Calculated properties

Mn₆IrPt [P-6m2], +0.5% biaxial strain in the (0001) plane by LDA -> electronic DOS g(EF) 0.727 states/eV per atom
TiMoSe₂S₂ [P-6m2], on the lattice of WMoSe2S2 by rev-vdW-DF2 -> electronic DOS g(EF) 0.273 states/eV per atom
AlVRe₂ [F-43m], +1.5% uniaxial strain along [001] by PBEsol -> electronic DOS g(EF) 0.934 states/eV per atom, avg. Fermi velocity vF 3.715 10⁵ m/s, strain energy 0.984 meV/atom, stress along the uniaxial loading direction (positive for tension) 1.623 GPa
Sn₄CuAu₃ [P-3m1] by PW91 -> electronic DOS g(EF) 0.345 states/eV per atom
CoRuSi₄ [P4/mmm] by PBEsol -> electronic DOS g(EF) 0.413 states/eV per atom
Pb₂ZnH₆ [I4/mmm] by PBEsol -> electronic DOS g(EF) 0.139 states/eV per atom
AuSi₄ [Ccce], at 2.5 GPa by r2SCAN+SOC -> electronic DOS g(EF) 0.384 states/eV per atom
ZnGeO₃ [Cm] by PBEsol -> electronic DOS g(EF) 0.026 states/eV per atom
SnSeTe [P3m1], at 2 GPa by LDA -> electronic DOS g(EF) 0.504 states/eV per atom, avg. Fermi velocity vF 8.016 10⁵ m/s
Sn2CGe [R3m] by PBE -> electronic DOS g(EF) 0.172 states/eV per atom, avg. Fermi velocity vF 6.520 10⁵ m/s
PbSiGeC [R3m], on the lattice of SnSiGeC by LAK -> electronic DOS g(EF) 0.029 states/eV per atom
PtNi3Al4 [P4/mmm], +0.8% biaxial strain in the (001) plane by r2SCAN -> electronic DOS g(EF) 0.407 states/eV per atom
PbSiGe2 [P3m1], at 6 GPa by PW91 -> electronic DOS g(EF) 0.212 states/eV per atom, avg. Fermi velocity vF 4.594 10⁵ m/s
Ge₂ScGaTe₅ [P3m1], at 3 GPa by LDA -> electronic DOS g(EF) 0.405 states/eV per atom
TaRuC2 [P-6m2], at 3 GPa by LDA -> electronic DOS g(EF) 0.643 states/eV per atom, avg. Fermi velocity vF 2.574 10⁵ m/s
ordered FeGa₀.₅Al₀.₅ [P4/mmm] by PBE -> electronic DOS g(EF) 1.127 states/eV per atom, avg. Fermi velocity vF 2.634 10⁵ m/s, spin polarization near the Fermi level -76.41 %, G_VRH 90.14 GPa, Young's modulus E in the Hill approximation 231.1 GPa, largest atomic spin magnetic moment 0.747 μ_B